Calculated properties

Pt2ZnGa2 (P-3m1)
functional: r²SCAN+rVV10, from the Fermi surface
direction-averaged plasma frequency: 6.67 eV

Na3SbS3 (P213)
functional: r²SCAN+rVV10
bulk modulus B0: 27 GPa

ZnInAsTe (Pmm2), (001) surface
functional: r²SCAN
remark: may be polar
surface energy per unit area: 0.6 J m-2

Na3SbO4 (P2/c)
functional: r²SCAN
ρ: 4.36 g/cc
energy relative to competing phases: -95 meV/atom
atomization energy per atom: 3.97 eV atom⁻¹

AgAsS2 (R-3)
functional: AMSET (on r²SCAN's bands)
photodiode electron mobility μn: 13.1 cm2/V·s
μh (photodiode): 7.9 cm2/V·s

HfTi5N5 (hafnium titanium nitride) (C2/m)
functional: r²SCAN
electrical resistivity at 300 K: 43 micro-ohm cm

AlMoO3 (aluminum molybdenum oxide) (P21/c)
functional: r²SCAN+U
remark: without scattering by spins
a-axis lattice thermal conductivity κ_lat at 300 K (r2SCAN+U, phonon BTE): 14.36 W m-1 K-1
r2SCAN+U phonon thermal conductivity in the b direction at 300 K from the Boltzmann transport equation: 11.05 W m-1 K-1
c-axis lattice thermal conductivity at 300 K from the Boltzmann transport equation with r2SCAN+U: 12.99 W m-1 K-1
maximum directional κL at 300 K from the r2SCAN+U phonon Boltzmann transport equation: 14.44 W m-1 K-1
average lattice thermal conductivity of the isotopically pure crystal at 300 K (BTE, r2SCAN+U): 13.13 W m-1 K-1

CrAlB (chromium aluminum boride) (Cmcm)
functional: r²SCAN
bulk modulus B0: 206 GPa

In3Te (indium telluride) (R-3m)
functional: r²SCAN+rVV10, for the best-conducting or the mean polarisation
ħω_p of the lowest plasmon (most conductive polarisation or polarisation average): 12.45 eV

ZrAuIn intermetallic (F-43m)
functional: r²SCAN+rVV10
shear modulus: 57 GPa
modulus of elasticity in tension: 149 GPa

CeAgPO (R-3m)
functional: BSE on r²SCAN
linear dichroism at the O 1s absorption edge: 0.88 Mb
Bethe-Salpeter exciton binding energy Eb of the first O 1s absorption peak: -0.2 eV

Hf2AlN MAX phase
functional: r²SCAN+rVV10
remark: without scattering by electrons; metallic, and in good metals electrons carry most of the heat; the lattice part leaves out scattering by electrons, so may be too high
electronic part of the thermal conductivity (WF law, r2SCAN, 300 K): 40.00 W m-1 K-1
κ_lat along the a axis at 300 K from the phonon Boltzmann equation in r2SCAN: 29.37 W m-1 K-1
lattice thermal cond. κ_latt ∥ b (T = 300 K, r2SCAN, Boltzmann eq.): 29.37 W m-1 K-1
lattice thermal conductivity along the c axis at 300 K (BTE, r2SCAN): 17.04 W m-1 K-1
Tr(κL)/3 of the isotopically pure material at 300 K (BTE, r2SCAN functional): 26.29 W m-1 K-1
LTC in the direction of easiest heat flow at 300 K from the phonon Boltzmann equation at the r2SCAN level: 29.37 W m-1 K-1

TlV3O8 (thallium vanadium oxide) (P21/m)
functional: Boltzmann equation in r²SCAN
wave-like tunneling fraction of the lattice thermal conductivity at 300 K from the Boltzmann transport equation with r2SCAN: 29.00 %
r2SCAN anisotropy ratio (max/min) of the lattice thermal conductivity κL at 300 K: 3.51
lattice thermal conductivity along the least conductive direction at 300 K (r2SCAN): 0.48 W m-1 K-1
mean fractional phonon linewidth ⟨Γ/ω⟩ at T = 300 K from r²SCAN: 3.8 %
κl,avg (300 K, phonon BTE, r2SCAN): 1.17 W m-1 K-1

MgCd2ZnSe4 (I-42m), temperature: 300
functional: r²SCAN+rVV10
LTC in the direction of easiest heat flow at 300 K from the phonon Boltzmann equation at the r2SCAN level: 6.08 W m-1 K-1
Tr(κL)/3 of the isotopically pure material at 300 K (BTE, r2SCAN functional): 5.93 W m-1 K-1
four-phonon (4ph) share of scattering among the phonons responsible for heat transport at 300 K from the Peierls–Boltzmann equation in r2SCAN: 21.0 %
MFP below which phonons contribute 50% of κ_lat at 300 K (r²SCAN, BTE): 101.3 nm
κ_lat along the a axis at 300 K from the phonon Boltzmann equation in r2SCAN: 6.08 W m-1 K-1
lattice thermal cond. κ_latt ∥ b (T = 300 K, r2SCAN, Boltzmann eq.): 6.08 W m-1 K-1

AgMgGaTe3 (silver magnesium gallium telluride) (Cm)
functional: HSE06
atomic volume: 32 Å3/atom

BeSiP2 (I-42d), temperature: 300, mass of: Be, mass: 28.0
functional: Boltzmann equation in the hybrid HSE06, with Be's mass set to 28
direction-averaged lattice thermal conductivity κ_lat at 300 K from the HSE06 phonon BTE with one element's atomic mass altered: 94.20 W m-1 K-1
maximum directional κ_lat at T = 300 K from the phonon BTE with HSE06 force constants and an artificial mass for one element: 95.40 W m-1 K-1
lowest directional κL at 300 K from the HSE06 phonon Boltzmann transport equation with one element's mass modified: 93.59 W m-1 K-1
κph along the most conductive direction divided by κph along the least conductive at 300 K (Peierls–Boltzmann equation, HSE06, one element's mass artificially changed): 1.02
average isotopically pure lattice thermal conductivity at 300 K (BTE, HSE06, atomic mass of one element changed): 94.95 W m-1 K-1
phonon ⟨Γ/ω⟩ at 300 K (HSE06, BTE, modified mass for one element): 0.28 %